Simulation summary

At the PET-MAD-S 1.6 (machine-learned potential) level, Ag2InAlS2TeSe in P1 shows a shear modulus (Hill average) of 15.21 GPa, a Young's modulus (Hill average) of 41.47 GPa, a Poisson's ratio (Hill average) of 0.363, a longitudinal speed of sound in a polycrystal of 3.745 km/s, a transverse speed of sound in a polycrystal of 1.735 km/s and an elastic Debye temperature of 196.9 K. According to Stillinger-Weber (force field), cadmium zinc selenide (CdZn6Se7) in R3m has a shear modulus (Hill average) of 28.43 GPa, a Young's modulus (Hill average) of 74.08 GPa, an elastic constant C11 of 108.3 GPa, an elastic constant C12 of 45.29 GPa, an elastic constant C13 of 39.36 GPa and an elastic constant C33 of 99.21 GPa. According to DFT (r2SCAN), NbAs2 in C2/m (started as C2/m) has a shear modulus (Hill average) of 97.13 GPa, a Young's modulus (Hill average) of 235.0 GPa, a Poisson's ratio (Hill average) of 0.210, a longitudinal speed of sound in a polycrystal of 5.985 km/s, a transverse speed of sound in a polycrystal of 3.626 km/s and an elastic Debye temperature of 453.7 K. At the SevenNet-l3i5 (machine-learned potential) level, Mn2Ni2Au intermetallic in P4/mbm (remark: doubtful: it relaxed to a cell whose proportions differ from the given one's by over 8%) shows a shear modulus (Hill average) of 28.56 GPa, a Young's modulus (Hill average) of 77.70 GPa, an elastic constant C11 of 114.1 GPa, an elastic constant C12 of 85.28 GPa, an elastic constant C13 of 71.67 GPa and an elastic constant C33 of 149.9 GPa. At the MACE-MPA-0 (machine-learned potential) level, magnesium zirconium ruthenium germanide (Mg2ZrRu4Ge) in P4/mmm shows a shear modulus (Hill average) of 63.34 GPa, a Young's modulus (Hill average) of 167.5 GPa, an elastic constant C11 of 222.7 GPa, an elastic constant C12 of 122.6 GPa, an elastic constant C13 of 110.8 GPa and an elastic constant C33 of 282.5 GPa. According to PET-MAD-S 1.6 (machine-learned potential), La2HfRh4Pb3 intermetallic in P-4m2 has a shear modulus (Hill average) of 15.53 GPa, a Young's modulus (Hill average) of 44.48 GPa, an elastic constant C11 of 126.4 GPa, an elastic constant C12 of 89.33 GPa, an elastic constant C13 of 101.5 GPa and an elastic constant C33 of 157.4 GPa. According to MACE-MPA-0 (machine-learned potential), magnesium zinc molybdenum phosphide (MgZnMo2P4) in P-3m1 has a shear modulus (Hill average) of 44.18 GPa, a Young's modulus (Hill average) of 113.9 GPa, an elastic constant C11 of 137.4 GPa, an elastic constant C12 of 48.12 GPa, an elastic constant C13 of 72.77 GPa and an elastic constant C33 of 154.0 GPa. According to PET-OMat-S (machine-learned potential), Co4Pd3Pt2 intermetallic in C2/m has a shear modulus (Hill average) of 68.61 GPa, a Young's modulus (Hill average) of 179.1 GPa, a Poisson's ratio (Hill average) of 0.305, a longitudinal speed of sound in a polycrystal of 4.373 km/s, a transverse speed of sound in a polycrystal of 2.315 km/s and an elastic Debye temperature of 322.6 K. At the MACE-MPA-0 (machine-learned potential) level, Zr4PbC2Se in P-6m2 (on the lattice of Zr4SnC2Se) shows a shear modulus (Hill average) of 79.93 GPa, a Young's modulus (Hill average) of 204.2 GPa, an elastic constant C11 of 260.0 GPa, an elastic constant C12 of 96.59 GPa, an elastic constant C13 of 102.3 GPa and an elastic constant C33 of 254.9 GPa. At the SevenNet-l3i5 (machine-learned potential) level, LuSb2O4Cl in P4/mmm shows a shear modulus (Hill average) of 39.37 GPa, a Young's modulus (Hill average) of 101.9 GPa, an elastic constant C11 of 186.1 GPa, an elastic constant C12 of 108.2 GPa, an elastic constant C13 of 35.20 GPa and an elastic constant C33 of 92.64 GPa. According to PET-OMat-S (machine-learned potential), SiGe in P63mc has a shear modulus (Hill average) of 53.71 GPa, a Young's modulus (Hill average) of 129.3 GPa, an elastic constant C11 of 148.3 GPa, an elastic constant C12 of 42.22 GPa, an elastic constant C13 of 26.90 GPa and an elastic constant C33 of 166.8 GPa. At the PET-OMat-S (machine-learned potential) level, magnesium manganese oxide (Mg6MnO8) in Fm-3m shows a shear modulus (Hill average) of 98.86 GPa, a Young's modulus (Hill average) of 238.5 GPa, an elastic constant C11 of 244.3 GPa, an elastic constant C12 of 80.99 GPa, an elastic constant C44 of 112.3 GPa and a Poisson's ratio (Hill average) of 0.206. According to DFT (PBEsol), Pb5Se4Te in I4/m has a shear modulus (Hill average) of 28.56 GPa, a Young's modulus (Hill average) of 72.27 GPa, an elastic constant C11 of 119.0 GPa, an elastic constant C12 of 26.54 GPa and an elastic constant C13 of 10.60 GPa. At the PET-OMAD-S (machine-learned potential) level, Ga7P6Sb in Cm shows a shear modulus (Hill average) of 40.82 GPa, a Young's modulus (Hill average) of 103.3 GPa, a Poisson's ratio (Hill average) of 0.265, a Vickers hardness (empirical estimate) of 6.163 GPa, a longitudinal speed of sound in a polycrystal of 5.341 km/s and a transverse speed of sound in a polycrystal of 3.020 km/s. At the PET-OMAD-S (machine-learned potential) level, CuZnHgBS4 in I-4 shows a shear modulus (Hill average) of 35.19 GPa, a Young's modulus (Hill average) of 93.05 GPa, an elastic constant C11 of 123.5 GPa, an elastic constant C12 of 77.02 GPa, an elastic constant C13 of 70.71 GPa and an elastic constant C33 of 105.3 GPa. According to PET-OMat-S (machine-learned potential), Hf4Ru8SnGe3 in Pm-3m has a shear modulus (Hill average) of 102.0 GPa, a Young's modulus (Hill average) of 262.4 GPa, an elastic constant C11 of 359.5 GPa, an elastic constant C12 of 127.4 GPa, an elastic constant C44 of 93.59 GPa and a Poisson's ratio (Hill average) of 0.286.